{"compound": "NaBiTe2", "space_group": "R-3m", "method": "DFT (PBEsol)", "remark": "doubtful: it relaxed to a cell whose proportions differ from the given one's by over 8%", "volume [Å³ per atom]": 32.0}
{"compound": "CsLuCdBr6", "space_group": "P312", "method": "HSE06 hybrid DFT", "energy of formation [eV per atom]": -1.76}
{"compound": "chalcopyrite CuGaTe2", "system": "+3% [100] uniaxial strain, lateral dimensions fixed", "method": "r2SCAN meta-GGA", "calculated smallest direct gap [eV]": 0.567, "lab value": "unstrained CuGaTe2 (chalcopyrite, I-42d): band gap = 1.2 eV (300 K)"}
{"compound": "CrB-type NiB", "system": "[010] axis strained uniaxially by -4.5%", "method": "HISS", "calculated band gap [eV]": 0.00, "lab value": "unstrained NiB (Cmcm): band gap = 0 eV (metallic, no gap)"}
{"compound": "FrGaO2", "space_group": "I-42d", "system": "(001) plane strained biaxially by -2.4%", "method": "PET-MAD-S 1.6 (machine-learned potential)", "volume [Å³ per atom]": 18.6}
{"compound": "SiSe2", "space_group": "Ibam", "system": "under 6 GPa", "method": "GW (G₀W₀@HSE06)", "calculated smallest direct gap [eV]": 3.009}
{"compound": "Zr3SSe5", "space_group": "P3m1", "system": "at 4 GPa", "method": "GW (G₀W₀@HSE06)", "calculated smallest direct gap [eV]": 1.581}
{"compound": "LuInO3", "space_group": "P2_1/m", "method": "r2SCAN meta-GGA", "lowest optical phonon at the zone centre (negative if imaginary) [cm⁻¹]": 67.17, "mean electronic relative permittivity": 3.699, "long-wavelength refractive index (mean over directions)": 1.923}